Calculated properties

Compound; System; Functional; Remark; Result
InGaZnO4 (amorphous, low density, 5.53 g/cm³); "In atom (neighbours O at 2.10, 2.12, 2.16, 2.20 and 2.25 Å; nearest metal Ga at 2.95 Å; 2.52 Å from the defect) at an O vacancy (charge +1; the missing O was bonded to 2 In and 1 Ga; nearest metals Ga at 1.9 Å, In at 1.9 Å, In at 2.5 Å, Zn at 3.2 Å and In at 3.5 Å)"; HSE06 on r²SCAN geometries; "a learned potential made the glass; this form is never the stable one in HSE06"; "atomic s spin population ρ_s in the PAW sphere 0.002 electrons; p-orbital spin population in the atom's PAW sphere 0.000 electrons; d-orbital spin population in the atom's PAW sphere 0.001 electrons"
α-cristobalite SiO2(101) with 4.9 single silanols per nm²; etch step (*O)3Si(OH) + H2O(g) + NH3(g) → (*O)2Si(OH)2 + *OH + NH3(g) (H2O breaking the Si-O back bond, with NH3 as the proton's relay), 1.63 nm² cell; transition-state theory on RPBE//r²SCAN+rVV10; "r2SCAN+rVV10 missed its lab check on barriers; the products lie above the transition state"; "log10 k (k in s⁻¹, reaction from the adsorbed state, 25 °C) -13.0; log10 k (k in s⁻¹, reaction from the adsorbed state, 250 °C) -2.6; log10 k (k in s⁻¹, reaction from the adsorbed state, 600 °C) 2.9"